r²SCAN+SOC gives SrCrF6 in R-3 a magneto-crystalline anisotropy energy density K_MCA of -0.50 MJ/m³ and an E_MAE of -0.37 meV per magnetic atom. r²SCAN+SOC predicts that GdCl3 in Cmcm has a magneto-crystalline anisotropy energy density K_MCA of 0.31 MJ/m³ and an E_MAE of 0.19 meV per magnetic atom.